Calculated properties

- NiZr2Te2 (P-3m1, no. 164): LDA heat of formation -0.5 eV/atom
- SrSi7P10 (P1, no. 1): r2SCAN magnetization M 0.0 μ_B/atom
- Ba3Sr4Ge13 (P3, no. 143): r2SCAN shear modulus 30 GPa, Young's modulus 74 GPa
- Zr3Pt2CuIn2Sb (I-4m2, no. 119), temperature: 300, doping: 20: a constant relaxation time in r2SCAN with spin-orbit coupling CRTA Seebeck coefficient α at an n-type carrier density of 10²⁰ cm⁻³ and 300 K -127 uV/K, constant-relaxation-time thermoelectric power for 10²⁰ holes/cm³ at 300 K 201 uV/K
- Ba5V3O12F (P63/m): HSE06 calculated bandgap 5.7 eV
- K16Cd8Te15 (P1, no. 1): r2SCAN+rVV10 calculated density 3.87 g/cm^3, energy above the lowest-energy combination of other phases 30 meV atom⁻¹, E_coh per atom 2.60 eV/atom
- Pd2ZnSi (110) (Fm-3m, no. 225): RPBE DFT-RPBE adsorption energy E_ads of H 0.01 eV, energy of adsorption of CO (GGA-RPBE) -0.76 eV, RPBE-calculated ΔE_ads(H) − ΔE_ads(CO) 0.77 eV
- LiCd2AlTe4 (Pmn21, no. 31): HSE06+D3 calculated minimum direct energy gap 2.63 eV, calculated band gap including spin-orbit coupling 2.35 eV, calculated density 5.21 g/cm^3, energy above the lowest-energy combination of other phases 3 meV atom⁻¹
- W8ReAl2Si6 (I4mm, no. 107): r2SCAN bulk modulus B 252 GPa
- Zn3Mo2O9 (P21/m): r2SCAN shear modulus 28 GPa, Young's modulus 71 GPa
- NaTi2W4Bi2 (I4/mmm): r2SCAN heat of formation -0.1 eV/atom
- Lu12AuTa3O28 (P2, no. 3): r2SCANh calculated bandgap 2.5 eV
- Cs2Ba25Ti2O28 (P4mm): r2SCAN+rVV10 volume per atom 24 Å³ per atom
- TaRu4Al3 (321) (Im-3m, no. 229): r2SCAN specific surface energy 2.9 J m-2
- RuCu (R-3m, no. 166): r2SCAN bulk modulus B 223 GPa
- FeGe16Si6O44(PO4) (P1, no. 1): r2SCAN heat of formation -2.1 eV/atom
- Ru16Si16H (I4/mmm), no spin: r2SCAN heat of formation -0.6 eV/atom
- LaOBr (P4/nmm, no. 129): r2SCAN calculated density 5.94 g/cm^3, energy above the lowest-energy combination of other phases -161 meV atom⁻¹, E_coh per atom 6.00 eV/atom [observed: density 6.11 g/cm³ (PbFCl type, X-ray density from lattice constants, X-ray diffraction)]
- LiMg4SbTe3 (R3m, no. 160): HSE06 calculated bandgap 2.5 eV
- Rb6In2NHS5 (P1, no. 1): HSE06 calculated minimum direct energy gap 3.11 eV, calculated band gap including spin-orbit coupling 3.10 eV
- ordered In0.5Ga0.5N (120) (Pna21, no. 33): r2SCAN+rVV10 specific surface energy 1.8 J m-2
- CsNaGeSi5As6 (P21/m, no. 11): r2SCAN heat of formation -0.3 eV/atom
- MgTa10O26 (Pc, no. 7): r2SCAN magnetization M 0.0 μ_B/atom
- MgCd2BeS4 (I-4, no. 82), Cl_{S}: the study of a defect in HSE06 (with r2SCAN's lattice and size correction) chlorine donor binding energy below the conduction band edge with the HSE06 hybrid functional 0.19 eV, HSE06 acceptor ionisation energy of the defect, measured from the top of the valence band 3.13 eV, min(ET − EV, EC − ET) for the deepest defect level in HSE06 0.19 eV